Compound	Space group	Functional	Remark	Result
Sr2Pb2HoCu3O8	P4/mmm	r2SCAN+U	-	net moment of the non-4f electrons 0.00 μB per formula unit
NaNd2RuO6	P2_1/c, monoclinic	DFT-r2SCAN	-	net moment of the non-4f electrons 0.00 μB per formula unit
BaDy2CuO5	Pnma, orthorhombic	DFT-r2SCAN	-	net moment of the non-4f electrons 0.00 μB per formula unit
CaSmCuO3Cl	P4/nmm, tetragonal	r2SCAN+U	-	net moment of the non-4f electrons 0.00 μB per formula unit
SmCo4B4	P42/n	DFT-r2SCAN	-	net moment of the non-4f electrons 0.00 μB per formula unit
HoB12H12	C2/c, monoclinic	DFT-r2SCAN	-	net moment of the non-4f electrons 0.00 μB per formula unit
Dy6Cu16Al7	Fm-3m	DFT-r2SCAN	-	net moment of the non-4f electrons 0.67 μB per formula unit; non-4f contribution to the magnetisation 0.017 T; percentage spin polarisation at EF without 4f moments 5
Na4HoNp3N8	C2/m	DFT-r2SCAN	4f levels left out	net moment of the non-4f electrons 2 μB per formula unit; non-4f contribution to the magnetisation 0.10 T; percentage spin polarisation at EF without 4f moments 100
Sm2Cu(SO4)2(TeO3)2	P-1, triclinic	DFT-r2SCAN	-	net moment of the non-4f electrons 0.00 μB per formula unit
PrPd2O4	I4_1/a, tetragonal	DFT-r2SCAN	-	net moment of the non-4f electrons 0.31 μB per formula unit; non-4f contribution to the magnetisation 0.041 T; percentage spin polarisation at EF without 4f moments -31
Tm2Cu2O5	Pna21	DFT-r2SCAN	-	net moment of the non-4f electrons 0.00 μB per formula unit
brown phase BaNd2CuO5	-	DFT-r2SCAN	-	net moment of the non-4f electrons 1 μB per formula unit; non-4f contribution to the magnetisation 0.089 T
NdCrAsO	P4/nmm, tetragonal	DFT-r2SCAN	-	net moment of the non-4f electrons 0.00 μB per formula unit
TbCr2Si2	I4/mmm, tetragonal	DFT-r2SCAN	-	net moment of the non-4f electrons 0.00 μB per formula unit
Sm5Ir2O12	C2/m, monoclinic	DFT-r2SCAN	-	net moment of the non-4f electrons 0.00 μB per formula unit
PrMnGeO5	P-1, triclinic	r2SCAN+U	-	net moment of the non-4f electrons 0.00 μB per formula unit
Tb2Cu(SO4)2(TeO3)2	P-1, triclinic	DFT-r2SCAN	-	net moment of the non-4f electrons 0.00 μB per formula unit
TmMn6Ga2Sn4	P6/mmm, hexagonal	DFT-r2SCAN	-	net moment of the non-4f electrons 0.00 μB per formula unit
TbCo12B6	R-3m, rhombohedral	DFT-r2SCAN	-	net moment of the non-4f electrons 9.57 μB per formula unit; non-4f contribution to the magnetisation 0.60 T; percentage spin polarisation at EF without 4f moments -30
Ba2NdCu2NbO8	P4/mmm, tetragonal	r2SCAN+U	-	net moment of the non-4f electrons 0.00 μB per formula unit
K2Tb2US6	C2/m	r2SCAN+rVV10	-	net moment of the non-4f electrons 0.00 μB per formula unit
NaPr2OsO6	P2_1/c, monoclinic	DFT-r2SCAN	-	net moment of the non-4f electrons 0.00 μB per formula unit
Sm3Rh	Pnma, orthorhombic	DFT-r2SCAN	-	net moment of the non-4f electrons 0.44 μB per formula unit; non-4f contribution to the magnetisation 0.045 T; percentage spin polarisation at EF without 4f moments 4
Ho5V2O12	P-1, triclinic	r2SCAN+U	-	net moment of the non-4f electrons 0.00 μB per formula unit